Simulation summary

Crystal & Space group & System & Method & Remark & ⁷³Ge isotropic HF parameter a [MHz] & ⁷³Ge axial hyperfine parameter b (defined by A∥ = a + 2b) [MHz] \\
\hline
diamond-cubic Ge & Fd-3m & As on Ge's site next to a vacancy of Ge, at the measured lattice, charge 0, spin 1/2, about Cs symmetry, nucleus: Ge with 4 Ge at 2.45 to 2.46 Å, 4.18 Å from the atom with the most spin & HSE06 & probably depends on the cell's size; sensitive to the k-mesh; rough, as it's sensitive to the k-mesh; the isotropic part lacks core polarization & -6.46 & -2.07 \\